Simulation summary

crystal, case, functional, remark, result
(2×1)-reconstructed Si0.5Ge0.5(100) surface with each dimer atom terminated by one hydrogen atom, "etch step F2(g) → 2 F (together on its neighbour Si), with the surface's Si-Si and Si-Ge parted, and Si-Ge formed (the first reaction of F2 near the Si-Si back bond of (*Ge)(*GeH)(*Si)SiH), near the site: one Si that starts bonded to Si at 2.36, Si at 2.36, Si at 2.39 and Ge at 2.41 Å, 1.22 nm² cell", r²SCAN+rVV10, this method missed its lab check on barriers; another bond may react more easily; no saddle was found; one random arrangement of the alloy, activation barrier (from the start of the path) 0.00 eV
pristine GaN(10-10), "C atom (bonded to H and 2 C; C-C 1.39 Å) of intact adsorbed pyridine, areal coverage of 1.01 per square nanometer", PBEsol ΔSCF on r²SCAN+rVV10 geometries, "its lab check passed, but had no case like this; less sure, as electrons probably drifted into a level that the hole pulls down", "core-level C 1s binding energy (from the vacuum level of the adsorbate-free surface, calibrated to one measured line) 291.25 eV"
aluminum arsenide, "In interstitial, ground-state configuration along the migration path", PBEsol, a rival form or path lies close; not checked against measurements, "isotropic principal value of the elastic dipole (positive if it expands the crystal) (charge +1, Fermi level at the valence band top) 10.7 eV"
pristine (0001) facet of α-phase Al2O3, "surface Al atom (bonded to 3 O, and to F of the adsorbate; 0.3 Å above the adsorbate-free surface's top heavy atom; Al-O 1.71 to 1.74 Å, Al-adsorbate F 1.78 Å) beside intact adsorbed SF4, areal coverage of 0.73 per square nanometer", r²SCAN ΔSCF on r²SCAN+rVV10 geometries, "its lab check passed, but had no case like this; partly dissociated, with a bond stretched by over 18%; at best metastable, as a reacted form is lower", core-level Al 2p3/2 binding-energy shift (relative to the substrate's own line) -0.05 eV; initial-state part of the Al 2p3/2 shift (relative to the substrate's own line) -0.53 eV; final-state (screening) part of the Al 2p3/2 shift (relative to the substrate's own line) 0.48 eV
aluminum nitride, "Tc dopant on an Al site, charge -1, spin 5/2, about C3v symmetry, nucleus: N with 3 Al at 1.84 to 1.85 Å and 1 Tc at 2.14 Å, 2.14 Å from the atom with the most spin", DD-PBE0 on HSE06 geometries, -, isotropic ¹⁴N hyperfine coupling a 1.41 MHz; axial ¹⁴N hyperfine coupling b (A∥ = a + 2b) -0.06 MHz; quadrupole coupling eQVzz/h of ¹⁴N 0.34 MHz; net spin on the atom (in its Voronoi cell) 0.169 electrons
cadmium telluride, Rh dopant on a Cd site, r²SCAN+rVV10 with HSE06 band edges, -, zero phonon line (electron capture at charge +1) 1.28 eV; relaxation energy (electron capture at charge +1) 0.14 eV; mean phonon energy (electron capture at charge +1) 16 meV; lower bound on the Huang Rhys factor (electron capture at charge +1) 8.7; classical barrier to nonradiative capture (electron capture at charge +1) 2.32 eV; emission width at 300 K (electron capture at charge +1) 0.20 eV
3C-silicon carbide, "Co dopant on a Si site, N↑ − N↓ equivalent to 1 μB at q = 0 and 2 μB at q = -1, higher-lying local minimum at q = -1", DD-r²SCAN, "from an extrapolated curve; such barriers missed their lab check, and real ones can be far lower", classical capture barrier from the configuration-coordinate curves (electron capture at charge 0) 0.36 eV; classical capture barrier from the configuration-coordinate curves (hole capture at charge -1) 1.48 eV
bare monoclinic HfO2(-111), "surface Hf atom (bonded to 6 O, and to N of the adsorbate; 0.9 Å below the adsorbate-free surface's top heavy atom; one of 2 alike) beside the adsorbed product of the step SiH(NMe2)3 → SiH(NMe2)2* + NMe2*, coverage 0.76 per nm²", HSE06 ΔSCF on r²SCAN+rVV10 geometries, "its lab check passed, but had no case like this; its calibration, in a metal, may not carry over; the product may have lower forms; less sure for a transition metal in a compound", "core-level Hf 4f7/2 binding energy (from the vacuum level of the adsorbate-free surface, calibrated to one measured line) 21.79 eV"